Computed values

| compound | space group | case | method | remark | result |
|---|---|---|---|---|---|
| spinel Mg$_2$VO$_4$ | - | shear strain of +3.6% between the [001] and [110] directions | LDA | - | total magnetic moment per atom 0.14 μB/atom |
| Cd1 O3 Zn2 | Cm, monoclinic | +1.5% [100] uniaxial strain | PBEsol | - | volume 13.2 Å³/atom |
| Be12 Mn1 | I4/mmm, tetragonal | - | PBE | - | DOS near E$_F$ (about ±0.4 eV) 0.192 states/eV per atom; spin polarization around the Fermi energy -18.29 %; maximum atom-resolved spin moment 1.736 μB |
| Ca2 Fe1 O6 Sn1 | P4/mmm, tetragonal | - | LDA | doubtful | DOS near E$_F$ (about ±0.2 eV) 0.133 states/eV per atom; spin polarization around the Fermi energy -32.88 % |